Ga₄AlAsPSb₃ (space group Cm, monoclinic), -3% uniaxial strain along [001] by PET-MAD-S 1.6+D3(BJ) (machine-learned potential) → V/N 24.9 Å³ per atom
Hf₃Zr₃AlGe (space group R3̄, rhombohedral) by SevenNet-l3i5 (machine-learned potential) → V/N 20.2 Å³ per atom
RbMg₂AsSe (space group I4̄m2, tetragonal), -0.5% biaxial strain in the (001) plane by PBEsol+D3 → V/N 31.4 Å³ per atom
Al₄TeSe₂S (space group P3m1, trigonal), -1.6% uniaxial strain along [1-100] by PBE+D3(BJ) → energy difference ΔE with respect to the unstrained lattice 1.694 meV per atom, axial stress under uniaxial loading (tensile positive) -1.338 GPa